Calculated properties

| crystal | space group | system | method | remark | result | expt. |
|---|---|---|---|---|---|---|
| YPd2Al | P6_3/mmc | - | hybrid DFT (HSE06) | - | density of states within about 0.2 eV of the Fermi level 0.507 states/eV per atom | - |
| Al5N2P2As | R3m | -1% uniaxial strain along [1-100] | r2SCAN+rVV10 | - | density of states within about 0.2 eV of the Fermi level 0.033 states/eV per atom; energy relative to the unstrained cell 0.660 meV/atom; uniaxial stress, positive in tension -1.305 GPa | - |
| Ag6InSb | P-6m2 | - | OFR2 | - | density of states within about 0.2 eV of the Fermi level 0.261 states/eV per atom | - |
| B1 indium monophosphide | - | -0.5% biaxial strain in the (110) plane | TASK | - | density of states within about 0.2 eV of the Fermi level 0.467 states/eV per atom; mean Fermi velocity 7.102 10⁵ m/s | - |
| CaAu2Al | P6_3/mmc | - | hybrid DFT (HSE06) | - | density of states within about 0.2 eV of the Fermi level 0.304 states/eV per atom; shear modulus (Hill average) 35.05 GPa; Young's modulus (Hill average) 88.11 GPa; elastic constant C11 146.3 GPa; elastic constant C12 66.40 GPa; elastic constant C13 34.01 GPa | - |
| FeRuRhGe | F-43m | - | DFT (r2SCAN) | - | density of states within about 0.2 eV of the Fermi level 0.544 states/eV per atom; mean Fermi velocity 2.701 10⁵ m/s; spin polarisation near the Fermi level -38.53 %; largest spin moment on one atom 3.272 μB | - |
| HfTiSi | P4/nmm | - | DFT (PBEsol) | - | density of states within about 0.2 eV of the Fermi level 0.797 states/eV per atom; shear modulus (Hill average) 69.54 GPa; Young's modulus (Hill average) 180.3 GPa; Drude plasma energy (mean over directions) 3.856 eV; Drude plasma energy (in the basal plane) 4.163 eV; Drude plasma energy (along c) 3.151 eV | - |
| ZnGePAs | R3m | - | hybrid DFT (HSE06) | - | density of states within about 0.2 eV of the Fermi level 0.014 states/eV per atom | - |
| Al2W5 | R-3m | - | OFR2 | - | density of states within about 0.2 eV of the Fermi level 0.753 states/eV per atom | - |
| RuCu3 | Cmmm | - | DFT (LDA) | - | density of states within about 0.2 eV of the Fermi level 0.388 states/eV per atom | - |
| Sr2AuCoSi2 | P-4m2 | - | PBEsol+SOC | not the ground state | density of states within about 0.2 eV of the Fermi level 0.683 states/eV per atom; largest spin moment on one atom 1.043 μB; largest orbital moment on one atom, in size 0.087 μB | - |
| Ru4NiAu | P4/mmm | - | DFT (LDA) | - | density of states within about 0.2 eV of the Fermi level 1.211 states/eV per atom; largest spin moment on one atom 0.000 μB | - |
| ZrVCSi | P-3m1 | on the lattice of TiVCSi | DFT (r2SCAN) | - | density of states within about 0.2 eV of the Fermi level 0.376 states/eV per atom | - |
| Cd2Sn2S3Te | Amm2 | - | DFT (LDA) | - | density of states within about 0.2 eV of the Fermi level 0.241 states/eV per atom | - |
| Ni2CoIn3 | Cmmm | - | DFT (PBEsol) | - | density of states within about 0.2 eV of the Fermi level 0.615 states/eV per atom; shear modulus (Hill average) 60.13 GPa; Young's modulus (Hill average) 155.1 GPa; Drude plasma energy (mean over directions) 4.466 eV; resistivity times mean free path, ρλ (mean over directions) 12.73 10⁻¹⁶ Ω m²; Poisson's ratio (Hill average) 0.290 | - |
| MgPd2Ga | Fm-3m | - | DFT (LDA) | - | density of states within about 0.2 eV of the Fermi level 0.388 states/eV per atom; mean Fermi velocity 8.665 10⁵ m/s; shear modulus (Hill average) 30.71 GPa; Young's modulus (Hill average) 86.35 GPa; elastic constant C11 160.0 GPa; elastic constant C12 149.1 GPa | - |
| CaLaAgCu | F-43m | - | HSE12 | - | density of states within about 0.2 eV of the Fermi level 0.547 states/eV per atom; mean Fermi velocity 5.983 10⁵ m/s | - |
| Ti4TaPd3 | P4/mmm | - | r2SCAN+SOC | - | density of states within about 0.2 eV of the Fermi level 1.074 states/eV per atom | - |
| B1 scandium(III) nitride | - | +3% uniaxial strain along [111] | DFT (PBEsol) | - | density of states within about 0.2 eV of the Fermi level 0.031 states/eV per atom; energy relative to the unstrained cell 12.35 meV/atom; uniaxial stress, positive in tension 12.08 GPa | - |
| Ta2RuV2N5 | P3m1 | - | r2SCAN+SOC | - | density of states within about 0.2 eV of the Fermi level 0.359 states/eV per atom | - |
| cobalt distannide | I4/mcm | -1.5% uniaxial strain along [110] | hybrid DFT (HSE06) | - | density of states within about 0.2 eV of the Fermi level 0.317 states/eV per atom; energy relative to the unstrained cell 2.642 meV/atom; uniaxial stress, positive in tension -3.111 GPa | - |
| SnB | R3m | - | r2SCAN+SOC | - | density of states within about 0.2 eV of the Fermi level 0.248 states/eV per atom; mean Fermi velocity 10.90 10⁵ m/s | - |
| TiV2Ga3 | Cmmm | +2.4% uniaxial strain along [010] | r2SCAN+SOC | - | density of states within about 0.2 eV of the Fermi level 0.488 states/eV per atom; energy relative to the unstrained cell 2.790 meV/atom; uniaxial stress, positive in tension 2.732 GPa | - |
| Co2PtNi | I4/mmm | - | hybrid DFT (HSE06) | - | density of states within about 0.2 eV of the Fermi level 0.441 states/eV per atom; spin polarisation near the Fermi level -54.00 %; elastic constant C11 169.4 GPa; elastic constant C12 141.4 GPa; elastic constant C13 110.3 GPa; elastic constant C33 220.1 GPa | - |
| Ti3IrRh2 | P4/mmm | - | DFT (PBEsol) | - | density of states within about 0.2 eV of the Fermi level 1.141 states/eV per atom; shear modulus (Hill average) 67.70 GPa; Young's modulus (Hill average) 184.4 GPa; elastic constant C11 339.7 GPa; elastic constant C12 156.1 GPa; elastic constant C13 173.1 GPa | - |
| HfV2C3 | P-3m1 | - | vdW-DF2 | - | density of states within about 0.2 eV of the Fermi level 0.403 states/eV per atom | - |
| dititanium nitride | P-3m1 | on the lattice of Hf2N | hybrid DFT (HSE06) | doubtful: a control may not isolate what it is meant to, or may not be quite as described | density of states within about 0.2 eV of the Fermi level 0.558 states/eV per atom | - |
| Mo6AgNi | Pm-3 | - | rev-vdW-DF2 | doubtful | density of states within about 0.2 eV of the Fermi level 0.958 states/eV per atom | - |
| Co2AgSi2 | P4/mbm | on the lattice of Co2CuSi2 | DFT (r2SCAN) | - | density of states within about 0.2 eV of the Fermi level 0.271 states/eV per atom | - |
| Rh3Ag | Cmmm | on the lattice of Pd3Ag | N12 | - | density of states within about 0.2 eV of the Fermi level 1.942 states/eV per atom; mean Fermi velocity 2.747 10⁵ m/s | - |
| dimanganese phosphide | P4/nmm | - | DFT (r2SCAN) | not the ground state | density of states within about 0.2 eV of the Fermi level 0.408 states/eV per atom; spin polarisation near the Fermi level -39.24 %; largest spin moment on one atom 3.270 μB | Mn2P (hexagonal, P-62m): ordered moment = 1.68 μB (for Mn, 4.2 K, Mn II site) |
| LaPd2Ga3 | P6/mmm | on the lattice of LaCu2Ga3 | DFT (r2SCAN) | - | density of states within about 0.2 eV of the Fermi level 0.419 states/eV per atom; Drude plasma energy (mean over directions) 6.013 eV; Drude plasma energy (in the basal plane) 6.277 eV; Drude plasma energy (along c) 5.448 eV; resistivity times mean free path, ρλ (mean over directions) 10.92 10⁻¹⁶ Ω m²; resistivity times mean free path, ρλ (in the basal plane) 10.00 10⁻¹⁶ Ω m² | - |